crystal; case; method; calculated band gap [eV]
MgTiZn2; (110) film, about 9 Å thick, with Cd for the outermost Mg; DFT-LDA; 0.00